BaRu(BO3)2 in No. 167 | DFT-r2SCAN | B/G: 3.57 | P-wave velocity V_P: 5.59 km/s | transverse wave speed c_T: 2.52 km/s | mean sound velocity v_m: 2.85 km/s | T_Debye: 366 K | minimal lattice thermal conductivity (k_min): 1.1 W m-1 K-1
Sr2Pd3Zn4Ga intermetallic in No. 115 | DFT-r2SCAN (remark: metallic, and in good metals electrons carry most of the heat) | B/G: 4.07 | P-wave velocity V_P: 3.79 km/s | transverse wave speed c_T: 1.63 km/s | mean sound velocity v_m: 1.84 km/s | T_Debye: 202 K | minimal lattice thermal conductivity (k_min): 0.53 W m-1 K-1
Ti3Ir5 in Cmmm | DFT-r2SCAN (remark: metallic, and in good metals electrons carry most of the heat) | B/G: 2.04 | P-wave velocity V_P: 5.40 km/s | transverse wave speed c_T: 2.94 km/s | mean sound velocity v_m: 3.28 km/s | T_Debye: 399 K | minimal lattice thermal conductivity (k_min): 1.0 W m-1 K-1
C6H8CuIN2 in No. 14 | r2SCAN+rVV10 | B/G: 2.48 | P-wave velocity V_P: 3.46 km/s | transverse wave speed c_T: 1.77 km/s | mean sound velocity v_m: 1.98 km/s | T_Debye: 267 K | minimal lattice thermal conductivity (k_min): 0.80 W m-1 K-1
Y6AgS5 (yttrium silver sulfide) in No. 12 | DFT-r2SCAN (remark: metallic, and in good metals electrons carry most of the heat) | B/G: 1.83 | P-wave velocity V_P: 5.48 km/s | transverse wave speed c_T: 3.08 km/s | mean sound velocity v_m: 3.43 km/s | T_Debye: 365 K | minimal lattice thermal conductivity (k_min): 0.83 W m-1 K-1
Ca2AlF7 in Pnma | DFT-r2SCAN | B/G: 3.71 | P-wave velocity V_P: 5.84 km/s | transverse wave speed c_T: 2.60 km/s | mean sound velocity v_m: 2.93 km/s | T_Debye: 374 K | minimal lattice thermal conductivity (k_min): 1.1 W m-1 K-1
Ba2Ag3Zn4Sn intermetallic in No. 115 | DFT-r2SCAN (remark: metallic, and in good metals electrons carry most of the heat) | B/G: 3.84 | P-wave velocity V_P: 3.18 km/s | transverse wave speed c_T: 1.40 km/s | mean sound velocity v_m: 1.58 km/s | T_Debye: 163 K | minimal lattice thermal conductivity (k_min): 0.40 W m-1 K-1
C20H20Cl2N2O4 in No. 2 | r2SCAN+rVV10 | B/G: 2.89 | P-wave velocity V_P: 3.77 km/s | transverse wave speed c_T: 1.83 km/s | mean sound velocity v_m: 2.06 km/s | T_Debye: 289 K | minimal lattice thermal conductivity (k_min): 0.92 W m-1 K-1
Ag2Cr3SbS8 in No. 166 | DFT-r2SCAN | B/G: 2.57 | P-wave velocity V_P: 5.28 km/s | transverse wave speed c_T: 2.67 km/s | mean sound velocity v_m: 3.00 km/s | T_Debye: 331 K | minimal lattice thermal conductivity (k_min): 0.81 W m-1 K-1
Ca6MgAg2 intermetallic in No. 71 | DFT-r2SCAN (remark: metallic, and in good metals electrons carry most of the heat) | B/G: 2.32 | P-wave velocity V_P: 3.89 km/s | transverse wave speed c_T: 2.04 km/s | mean sound velocity v_m: 2.28 km/s | T_Debye: 211 K | minimal lattice thermal conductivity (k_min): 0.43 W m-1 K-1
La5CuPb3 intermetallic in No. 193 | DFT-r2SCAN (remark: metallic, and in good metals electrons carry most of the heat) | B/G: 2.05 | P-wave velocity V_P: 3.19 km/s | transverse wave speed c_T: 1.74 km/s | mean sound velocity v_m: 1.94 km/s | T_Debye: 181 K | minimal lattice thermal conductivity (k_min): 0.37 W m-1 K-1
MnAu4Sn intermetallic in No. 123 | DFT-r2SCAN (remark: metallic, and in good metals electrons carry most of the heat) | B/G: 4.77 | P-wave velocity V_P: 3.18 km/s | transverse wave speed c_T: 1.29 km/s | mean sound velocity v_m: 1.46 km/s | T_Debye: 164 K | minimal lattice thermal conductivity (k_min): 0.46 W m-1 K-1
HfFeP (hafnium iron phosphide) in No. 189 | DFT-r2SCAN (remark: metallic, and in good metals electrons carry most of the heat) | B/G: 1.66 | P-wave velocity V_P: 5.64 km/s | transverse wave speed c_T: 3.26 km/s | mean sound velocity v_m: 3.62 km/s | T_Debye: 447 K | minimal lattice thermal conductivity (k_min): 1.2 W m-1 K-1
MgAs2 (magnesium arsenide) in No. 14 | r2SCAN+rVV10 | B/G: 2.39 | P-wave velocity V_P: 4.29 km/s | transverse wave speed c_T: 2.23 km/s | mean sound velocity v_m: 2.49 km/s | T_Debye: 249 K | minimal lattice thermal conductivity (k_min): 0.55 W m-1 K-1
SrCa2F6 in I4/mmm | DFT-r2SCAN | B/G: 2.10 | P-wave velocity V_P: 6.14 km/s | transverse wave speed c_T: 3.31 km/s | mean sound velocity v_m: 3.70 km/s | T_Debye: 454 K | minimal lattice thermal conductivity (k_min): 1.2 W m-1 K-1
C8H8N4S in No. 2 | r2SCAN+rVV10 | B/G: 2.36 | P-wave velocity V_P: 3.83 km/s | transverse wave speed c_T: 1.99 km/s | mean sound velocity v_m: 2.23 km/s | T_Debye: 313 K | minimal lattice thermal conductivity (k_min): 0.97 W m-1 K-1
Y4Mg3Mn2 intermetallic in No. 10 | DFT-r2SCAN (remark: metallic, and in good metals electrons carry most of the heat) | B/G: 1.71 | P-wave velocity V_P: 4.46 km/s | transverse wave speed c_T: 2.56 km/s | mean sound velocity v_m: 2.84 km/s | T_Debye: 287 K | minimal lattice thermal conductivity (k_min): 0.61 W m-1 K-1
Ag2BiAlSe4 (silver bismuth aluminum selenide) in No. 31 | r2SCAN+rVV10 | B/G: 4.02 | P-wave velocity V_P: 3.03 km/s | transverse wave speed c_T: 1.31 km/s | mean sound velocity v_m: 1.48 km/s | T_Debye: 147 K | minimal lattice thermal conductivity (k_min): 0.35 W m-1 K-1
AgMgO2 (silver magnesium oxide) in No. 65 | DFT-r2SCAN | B/G: 2.65 | P-wave velocity V_P: 5.96 km/s | transverse wave speed c_T: 2.99 km/s | mean sound velocity v_m: 3.35 km/s | T_Debye: 438 K | minimal lattice thermal conductivity (k_min): 1.3 W m-1 K-1
CoSe5 (cobalt selenide) in No. 10 | DFT-r2SCAN (remark: metallic, and in good metals electrons carry most of the heat) | B/G: 1.54 | P-wave velocity V_P: 3.88 km/s | transverse wave speed c_T: 2.29 km/s | mean sound velocity v_m: 2.54 km/s | T_Debye: 273 K | minimal lattice thermal conductivity (k_min): 0.62 W m-1 K-1
SrLaAuIn in F-43m | DFT-r2SCAN (remark: metallic, and in good metals electrons carry most of the heat) | B/G: 3.13 | P-wave velocity V_P: 3.02 km/s | transverse wave speed c_T: 1.43 km/s | mean sound velocity v_m: 1.61 km/s | T_Debye: 155 K | minimal lattice thermal conductivity (k_min): 0.34 W m-1 K-1
Ca5Ag4Au intermetallic in No. 123 | DFT-r2SCAN (remark: metallic, and in good metals electrons carry most of the heat) | B/G: 2.56 | P-wave velocity V_P: 3.42 km/s | transverse wave speed c_T: 1.73 km/s | mean sound velocity v_m: 1.94 km/s | T_Debye: 198 K | minimal lattice thermal conductivity (k_min): 0.45 W m-1 K-1
Sc2Pt2In3Ge in Cm | DFT-r2SCAN (remark: metallic, and in good metals electrons carry most of the heat) | B/G: 2.54 | P-wave velocity V_P: 4.25 km/s | transverse wave speed c_T: 2.16 km/s | mean sound velocity v_m: 2.42 km/s | T_Debye: 267 K | minimal lattice thermal conductivity (k_min): 0.65 W m-1 K-1
LaTiO3 (lanthanum titanium oxide) in No. 167 | r2SCAN+U | B/G: 2.59 | P-wave velocity V_P: 6.60 km/s | transverse wave speed c_T: 3.33 km/s | mean sound velocity v_m: 3.74 km/s | T_Debye: 479 K | minimal lattice thermal conductivity (k_min): 1.4 W m-1 K-1